Simulation summary

[r2SCAN on HSE06 geometries] C-type yttrium sesquioxide, aluminum–calcium defect pair (Al(Y)–Ca(Y)), charge 0, spin 1/2, on the Y site with 6 O at a mean 2.28 Å and the Y site with 6 O at a mean 2.28 Å, about C1 symmetry, nucleus: Y with 6 O at 2.22 to 2.40 Å, 2.22 Å from the atom with the most spin (remark: a lower, rearranged state exists; the isotropic part lacks core polarization): ⁸⁹Y Fermi contact coupling a_iso = 9.12 MHz, ⁸⁹Y uniaxial hyperfine constant (A∥ − a_iso)/2 = 0.23 MHz